Simulation summary

At the PBEsol+D3 level, a 2D slab of Sb$_2$Se$_3$ (-2% biaxial strain in its plane) shows a theoretical minimum direct band gap of 0.907 eV.